DFT results

Compound  Symmetry  Method  Remark  Formation energy [eV per atom]
Mn2ZnC  R-3m, No. 166  PET-OMat-S (machine-learned potential)  -  -0.10
VFeCoAg  Pmmm, No. 47  GGA-PBEsol  doubtful  0.23
CrV2NbN4  C2/m, No. 12  GGA-PBEsol  -  -1.03
Hg5S3SeTe  R3m, No. 160  optB88-vdW  doubtful: it includes the strain energy of another functional's geometry  -0.30
AgFe4MnSe8  F-43m, No. 216  r²SCAN  not the ground state  -0.30
ZrNi2Ge3  I4/mmm, No. 139  BEEF-vdW  doubtful: it includes the strain energy of another functional's geometry  -0.42
TiCrAs  P-62m, No. 189  LDA  doubtful: it includes the strain energy of another functional's geometry  -0.66
ZnCd5S2Te4  P3m1  LDA  -  -0.44
Sn3PbTe4  Pm-3m, No. 221  GGA-PBEsol  -  -0.30
Sn7S2Se2Te3  R-3m, No. 166  GGA-PBEsol  -  -0.37
Cd3SbI3  Pm-3m  optB88-vdW  -  -0.54
Nb5Cr  P4/mmm, No. 123  RPA@r2SCAN  -  0.05
NaHg2GaS4  P1, No. 1  GGA-PBEsol  -  -0.53
Cs3RbSe2  Ibam, No. 72  PBEsol+D3(BJ)  doubtful: it includes the strain energy of another functional's geometry  -1.11
HfSnPt3Se10  P3m1  r2SCAN+rVV10  -  -0.66
TaWAl6  C2/m, No. 12  vdW-DF-C09  doubtful: it includes the strain energy of another functional's geometry  -0.19